Calculated properties

Se-doped BP (F-43m, 3.12% of P sites substituted, 1.3×10²¹ cm⁻³), neutral dopants on a regular lattice, r2SCAN cell of the dopant-free crystal, SOC off by r²SCAN (remark: the same calculation in HSE06 missed its lab check) → m*$_e$,opt of the undoped host in the RBA at matched carrier density 0.414 m_e, rigid-band unscreened plasma energy of the pristine host at equal electron density 2.11 eV
1.4×10²¹ cm⁻³ Zn-doped InAlP$_2$ (P-4m2 host, Al-site dopant fraction 12.5%), neutral dopants arranged periodically in an ordered alloy, fixed undoped r2SCAN cell, without spin-orbit interaction by r²SCAN (remark: the same calculation in HSE06 missed its lab check) → optical effective mass of the undoped host at the same hole concentration in the rigid-band approximation 0.694 m_e, unscreened free-carrier plasma energy from rigid emptying of the undoped host's valence bands to the same hole concentration 1.64 eV